- H3PO4-mediated Si–N bond hydrolysis in Si(OH)3–NHCH3 (SiCN cluster model) in water, 3 further explicit waters, etchant at 1 mol/L, associative path: ωB97M-V/C-PCM//B3LYP-D4 (remark: this method missed its lab check; in ωB97M-V/SMD it lies below a neighboring minimum, so is no barrier from that side) ΔG‡(TS2, H transfer) measured from the separated reactants at 25 °C -13.6 kJ/mol
- Rh in Fm-3m, cleavage through a sheet of Ge on Rh sites in the (111) plane, 4.0 Ge per nm² or 1 per 4 primitive cells of the plane, neutral cell, cut between atomic planes 2.19 Å apart: RPBE on rescaled r2SCAN geometries (remark: not checked against measurements) relaxed work of separation W_sep (both surfaces combined) 3.19 J/m2